Calculated properties

We ran r2SCAN+rVV10 on C₆H₆N₂O₂ (P2₁/c, monoclinic) and found that its electric field gradient (EFG) Vzz at oxygen nuclei is -14.7 ×10²¹ V/m², its EFG asymmetry parameter η at the O site is 0.28, its O NQCC (absolute value) is 9.11 MHz, its highest NQR transition frequency for O is 2.69 MHz, its electric field gradient (EFG) Vzz at nitrogen nuclei is -4.36 ×10²¹ V/m² and its EFG asymmetry parameter η at the N site is 0.50.
We ran r²SCAN on BaAgInSn₂ (I4mm, tetragonal) and found that its electric field gradient (EFG) Vzz at indium nuclei is -7.59 ×10²¹ V/m², its EFG asymmetry parameter η at the In site is 0.00, its In NQCC (absolute value) is 142 MHz, its highest NQR transition frequency for In is 23.6 MHz, its electric field gradient (EFG) Vzz at tin nuclei is -15.7 ×10²¹ V/m² and its EFG asymmetry parameter η at the Sn site is 0.24.
When NaAgInCl₆ (P312, trigonal) is calculated with r2SCAN+rVV10, the electric field gradient (EFG) Vzz at sodium nuclei is -0.04 ×10²¹ V/m², the EFG asymmetry parameter η at the Na site is 0.00, the Na NQCC (absolute value) is 0.103 MHz, the highest NQR transition frequency for Na is 0.052 MHz, the electric field gradient (EFG) Vzz at silver nuclei is -0.21 ×10²¹ V/m² and the EFG asymmetry parameter η at the Ag site is 0.00.
We ran r2SCAN+rVV10 on C₁₀H₁₃Cl₃N₄Ni (Cc, monoclinic) and found that its electric field gradient (EFG) Vzz at nickel nuclei is 5.14 ×10²¹ V/m², its EFG asymmetry parameter η at the Ni site is 0.38, its Ni NQCC (absolute value) is 20.2 MHz and its highest NQR transition frequency for Ni is 10.3 MHz.
We ran r²SCAN on BiRhO₃ (C2/m, monoclinic) and found that its electric field gradient (EFG) Vzz at bismuth nuclei is -70.4 ×10²¹ V/m², its EFG asymmetry parameter η at the Bi site is 0.31, its Bi NQCC (absolute value) is 718 MHz, its highest NQR transition frequency for Bi is 119 MHz, its electric field gradient (EFG) Vzz at rhodium nuclei is -5.47 ×10²¹ V/m² and its EFG asymmetry parameter η at the Rh site is 0.21.
We ran r²SCAN on Pd₈AlTe₂ (C2/m, monoclinic) and found that its electric field gradient (EFG) Vzz at aluminum nuclei is 1.82 ×10²¹ V/m², its EFG asymmetry parameter η at the Al site is 0.71, its Al NQCC (absolute value) is 6.46 MHz, its highest NQR transition frequency for Al is 1.79 MHz, its electric field gradient (EFG) Vzz at tellurium nuclei is 3.80 ×10²¹ V/m² and its EFG asymmetry parameter η at the Te site is 0.51.
We ran r²SCAN on Sc₂TaCo₂ (Immm, orthorhombic) and found that its electric field gradient (EFG) Vzz at scandium nuclei is -2.84 ×10²¹ V/m², its EFG asymmetry parameter η at the Sc site is 0.55, its Sc NQCC (absolute value) is 15.1 MHz, its highest NQR transition frequency for Sc is 3.13 MHz, its electric field gradient (EFG) Vzz at tantalum nuclei is 27.4 ×10²¹ V/m² and its EFG asymmetry parameter η at the Ta site is 0.62.
We ran r²SCAN on BaRu₂Ge₂B (P4/mmm, tetragonal) and found that its electric field gradient (EFG) Vzz at barium nuclei is -8.52 ×10²¹ V/m², its EFG asymmetry parameter η at the Ba site is 0.00, its Ba NQCC (absolute value) is 48.6 MHz, its highest NQR transition frequency for Ba is 24.3 MHz, its electric field gradient (EFG) Vzz at ruthenium nuclei is -3.75 ×10²¹ V/m² and its EFG asymmetry parameter η at the Ru site is 0.87.